Q: What does MACE-MPA-0 (machine-learned potential) give for Mn4Se3Te in Pmm2 (-3.6% uniaxial strain along [100])?
A: The volume is 20.7 Å³/atom.

Task: estimate the DFT-PBEsol result for ScAlN2 in P4/mmm.
Answer: volume 9.9 Å³/atom

Q: What does DFT-PBEsol give for CaGe4S5 in I4/mmm?
A: The volume is 19.9 Å³/atom.

Q: What does DFT-PBEsol give for In3Al3N4As2 in P3m1 (-1.5% biaxial strain in the (0001) plane)?
A: The volume is 16.4 Å³/atom.